DFT results

[DFT-LDA] Li2N2S5O in C2 (remark: doubtful: the cell and its end members may not have kept one structure): energy of mixing from LiNO3 and LiNS3 in the R-3c structure = 46.00 meV/atom